DFT results

crystal; symmetry; system; theory; remark; result
monolayer boron phosphide on a polar monolayer of CuInP2Se6; -; 2×2 on 1×1 cells, the polar layer strained to fit, as the polar layer's dipole switches from away from boron phosphide to toward it; HSE06-D3(BJ) on r2SCAN+rVV10 geometries; not checked against measurements; change in electrostatic potential difference (top vacuum minus bottom vacuum) 0.747 V
anatase TiO2; I41/amd; vacancy of Ti, net spin 2 μB at charge 0 and 1 μB at charge -1, in a metastable form at charge 0; HSE06 hybrid DFT; one charge is never the lowest (negative U); "charge-state transition level (0/-) referenced to the VBM 1.21 eV; charge-state transition level (0/-) under the CBM 2.46 eV"
Ge_Ta in a-Ta39Al14N47; -; mean over sites; PBEsol on r2SCAN geometries; "not checked against measurements; a learned potential made the glass"; substitution energy relative to bulk Ge and bulk Ta 2.49 eV
ZrCp2Cl2 adsorbed on Al-terminated D023-ZrAl3(110); -; -; rev-vdW-DF2; -; "shortest adsorbate-to-substrate Cl–Al bond distance 2.45 angstrom; largest Zr-C bond length inside the adsorbate 2.54 angstrom; max. C-C bond length (adsorbate) 1.43 angstrom; largest Zr-Cl bond length inside the adsorbate 2.54 angstrom"